Computed values

* gaseous PGMEA, name: 1-methoxy-2-propyl acetate: B2GP-PLYP-D3(BJ)//ωB97X-D3(BJ) (remark: not checked against measurements) IE_ad (rearranged cation structure) 8.33 eV
* single Ga atom on suspended single-layer GaSe with one V_Se in the top face: r2SCAN+rVV10 (remark: this method missed its lab check; may not be converged) binding energy at the most stable site, relative to the free atom (positive = bound) 2.67 eV, energy at the penetration transition state, referenced to the free atom 0.35 eV, ΔE at the most stable site vs. bulk Ga 0.36 eV, transition-state energy of through-layer migration, bulk gallium as reference 3.38 eV, most favourable site energy, adatom on the perfect sheet taken as zero -1.89 eV, saddle-point energy for permeation through the sheet, relative to an adatom on the pristine sheet 1.13 eV
* the aqueous half-reaction [Pd(OH)2(H2O)4]²⁺ + 2 H⁺ + 2 e⁻ ⇌ [Pd(H2O)4]²⁺ + 2 H2O: PBE0-D3(BJ)/SMD//B3LYP-D4 with 12 explicit outer waters (remark: the method's mean absolute error on like measurements is 0.19 V; a structure keeps a stray imaginary mode) E° vs SHE 1.63 V
* amorphous InGaZnO4 cooled from the melt at 270 K/ps, O atom (bonded to 1 In, 1 Ga and 1 Zn; to 2 In, 1 Ga and 1 Zn without the defect; 2.51 Å from the defect) at an O vacancy holding one H (charge -1; as H on metal; the missing O was bonded to 2 In and 2 Ga; nearest metals Ga at 1.8 Å, Ga at 2.3 Å, In at 2.5 Å, Zn at 3.4 Å and In at 3.5 Å): LAK on r2SCAN geometries (remark: such values missed their lab check; a learned potential made the glass; the structure isn't a minimum in HSE06; it may ionize in a larger cell; metals trap two of the electrons, and in HSE06 such forms are almost never as stable as charge +1; includes a lasting rearrangement of the glass) nuclear quadrupole coupling constant C_Q of ¹⁷O 5.54 MHz